1. MoPt [P4/mmm, no. 123]: PBE frequency of the lowest Γ-point optical mode (negative values denote imaginary frequencies) 129.2 cm⁻¹
2. PbSi3C3Sn [P3m1, no. 156]: optB88-vdW (remark: doubtful: the k-mesh, or the interpolation on it, may be too coarse) density of states N(E) averaged over approximately EF ± 0.2 eV 0.204 states/eV per atom
3. Cd2Zn2STe3 [Cm, no. 8]: PBEsol D_calc 5.662 g/cm3, ⟨dNN⟩ 2.543 Å, cell length a 14.36 Å, cell parameter along the b axis 4.281 Å, lattice constant c 7.470 Å, lattice parameter β (conventional cell) 100.2 deg
4. CeOTe [P3m1, no. 156], ε_biax = -0.8% in the (11-20) plane: LDA highest spin moment of any atom 0.128 Bohr magnetons
5. Ni2In-type Mn2Sn: revPBE spin polarisation near the Fermi level -12.93 %, highest spin moment of any atom 2.957 Bohr magnetons
6. ThPtSn [F-43m, no. 216]: SevenNet-l3i5 (machine-learned potential) frequency of the lowest Γ-point optical mode (negative values denote imaginary frequencies) 96.09 cm⁻¹
7. LaNiAl2 [Cmmm, no. 65], ε_biax = -0.75% in the (001) plane: vdW-DF-cx (remark: doubtful: the k-mesh, or the interpolation on it, may be too coarse) density of states N(E) averaged over approximately EF ± 0.2 eV 0.786 states/eV per atom
8. W3MoS8 [P-6m2, no. 187]: rev-vdW-DF2 volume 17.9 Å^3/atom